Calculated properties

formula & system & method & remark & attractive interaction energy with a neighbouring Ta vacancy (negative if repulsive) [eV] & ΔQ relative to Ta self-diffusion (ΔEm − Eb, vacancy mechanism, Eb > 0 for attraction) [eV] \\
\hline
Cu on Ta's site in amorphous Ta39Al14N47 & mean over sites & r2SCAN meta-GGA & not checked against measurements; a learned potential made the glass; some hops differ from the host atom's; sites were chosen for an easy hop of the host's atom & -0.58 & -0.67 \\